According to GGA-PBEsol, VKN₂ [#227] (remark: doubtful) has an ε_∞ (isotropic average) of 18.50 and a mean long-wavelength refractive index of 4.301.
At the GGA-PBEsol level, Zn₂CdMgO₄ [#6] (+1% biaxial strain in the (010) plane) (remark: doubtful: the k-mesh, or the interpolation on it, may be too coarse) shows an ε_∞ (isotropic average) of 5.228.
According to GGA-PBEsol, MgIn2Se2S2 [C2] (remark: doubtful) has an ε_∞ (isotropic average) of 6.399 and a mean long-wavelength refractive index of 2.530.
According to GGA-PBEsol, Pb₂Mg₂SSe₃ [#156] has an ε_∞ (isotropic average) of 6.664 and a mean long-wavelength refractive index of 2.581.
At the GGA-PBEsol level, RbAu2PSe4 [I222] (remark: doubtful) shows an ε_∞ (isotropic average) of 7.302 and a mean long-wavelength refractive index of 2.702.
According to AK13, K2UO4 [I4/mmm] (+2% biaxial strain in the (100) plane) has an ε_∞ (isotropic average) of 3.463 and a mean long-wavelength refractive index of 1.861.
According to AK13, SnCdSeTe [P63mc] (remark: doubtful) has an ε_∞ (isotropic average) of 7.655 and a mean long-wavelength refractive index of 2.767.
According to HLE16, Sr₂TeCl₂ [#164] has an ε_∞ (isotropic average) of 3.369, a mean long-wavelength refractive index of 1.836 and a linear birefringence (e-ray index minus o-ray index) of -0.084.
According to DFT-LDA, cesium hexafluorostannate(IV) (Cs₂SnF₆) [#225] has an ε_∞ (isotropic average) of 2.132, a mean long-wavelength refractive index of 1.460, a linear birefringence (e-ray index minus o-ray index) of 0.000 and a lowest optical-branch frequency at the BZ center (negative for an imaginary mode) of 81.05 cm⁻¹.
According to AK13, MgAgCl3 [P21/m] has an ε_∞ (isotropic average) of 2.714 and a mean long-wavelength refractive index of 1.648.
According to r2SCAN+D3(BJ)-ATM, alpha-YDS has an ε_∞ (isotropic average) of 3.286 and a mean long-wavelength refractive index of 1.813. Experiment gives Y2Si2O7 (phase not stated) a refractive index of 1.731 (at 589 nm, least principal value).
According to DFT-LDA, lithium hexafluorohafnate (Li₂HfF₆) [#162] (at 9 GPa) has an ε_∞ (isotropic average) of 2.412, a mean long-wavelength refractive index of 1.553 and a linear birefringence (e-ray index minus o-ray index) of 0.003.
At the GGA-PBEsol level, SrZrIrAl [F-43m] (remark: doubtful) shows an ε_∞ (isotropic average) of 28.23 and a mean long-wavelength refractive index of 5.313.
According to AK13, H₈Zn₃P₂O₁₂ [#14] has an ε_∞ (isotropic average) of 2.534 and a mean long-wavelength refractive index of 1.592. When H8Zn3P2O12 (β-hopeite, Pnma) is measured, the refractive index is 1.574.
According to N12, AlRuNbMg [#216] (remark: doubtful) has an ε_∞ (isotropic average) of 29.92 and a mean long-wavelength refractive index of 5.470.
At the r2SCAN meta-GGA level, C₁₂H₁₀Cl₂ZnN₂O₄ [#2] shows an ε_∞ (isotropic average) of 2.988 and a mean long-wavelength refractive index of 1.728.
According to GGA-PBEsol, TiPbBa₂O₆ [#225] (+3% biaxial strain in the (001) plane, other dimensions held) (remark: doubtful) has an ε_∞ (isotropic average) of 6.516 and a mean long-wavelength refractive index of 2.553.
According to r2SCAN meta-GGA, ZnSiO3 [Ibam] (+2% uniaxial strain along [001]) has an ε_∞ (isotropic average) of 2.589 and a mean long-wavelength refractive index of 1.609. In the lab, unstrained ZnSiO3 (amorphous) shows a refractive index of 1.65 (at 589 nm).
According to AK13, C₆H₆N₂OTe₂ [#4] (remark: doubtful) has an ε_∞ (isotropic average) of 4.792 and a mean long-wavelength refractive index of 2.189.
At the GGA-PBEsol level, IrNaS₂ [#164] (remark: doubtful) shows an ε_∞ (isotropic average) of 10.03 and a mean long-wavelength refractive index of 3.167.
According to GGA-PBEsol, Cs₂PoI₆ [#225] has an ε_∞ (isotropic average) of 5.506, a mean long-wavelength refractive index of 2.346 and a linear birefringence (e-ray index minus o-ray index) of 0.000.
According to GGA-PBEsol, CoAgCs₂Cl₆ [#164] (remark: doubtful) has an ε_∞ (isotropic average) of 3.557 and a mean long-wavelength refractive index of 1.886.
At the GGA-PBEsol level, Bi₂PbO₄ [#12] (remark: doubtful) shows an ε_∞ (isotropic average) of 7.287 and a mean long-wavelength refractive index of 2.699.
At the DFT-LDA level, rhombohedral potassium niobium oxide (+1% biaxial strain in the (10-10) plane) shows an ε_∞ (isotropic average) of 5.423 and a mean long-wavelength refractive index of 2.329. Experiment gives unstrained KNbO3 (Amm2) an electronic permittivity of 4.69 and a refractive index of 2.21 (single crystal).